First-principles data

- clean Ru(0001), reaction SiMe2(nBu)(NMe2) → C8H20NSi* + H* (by C-H scission; SiMe2(nBu)(NMe2) = butyl(dimethylamino)dimethylsilane), 1.01 nm² supercell: r2SCAN+rVV10 (remark: crowded by its periodic images) C–H separation at the saddle point for the bond that breaks 1.45 Å, lower bound on ν_imag of the transition state 876 cm^-1, zero-point correction to the TS energy referenced to the separated reactants -0.18 eV